Calculated properties

Calculations on B in an interstitial position in c-In₂O₃ (at the chemical-potential limit giving the lowest formation energy, Δμ(B) = -2.19 eV (elemental reference)) with r2SCAN with HSE06 band edges (remark: a lower state may be missing; an unsure finite-size correction; not checked against measurements) yield a formation energy with Fermi level at valence band top (charge +3) of -6.06 eV and a formation energy with Fermi level in mid gap of -2.15 eV. With ωB97M(2)//PBE0-D3(BJ), we obtain for the gas-phase reaction In(OiPr)3 + H2O → In(OH)(OiPr)2 + iPrOH (remark: not checked against measurements) a reaction enthalpy at 298 K of 8.1 kJ/mol.